Within r²SCAN, a (100) slab of SnPd₅As in P4/mmm (terminated by Pd₂Sn over Pd₃As) is found to have a work function of 4.29 eV.